compound & case & method & remark & intrinsic coercive field for forward switching, from the steepest slope of the energy path [MV/cm] & intrinsic E$_c$ from the steepest slope of the path (backward) [MV/cm] \\
\hline
wurtzite GaN with Be on 12.5% of the cation sites and Hf on 12.5% of the cation sites & stress-free, one quasi-random Ga36Be6Hf6N48 cell, uniform polarization reversal through the layered hexagonal structure & LDA & the same calculation in r2SCAN+rVV10 missed its lab check; real films switch at far lower fields & 27.2 & 27.1 \\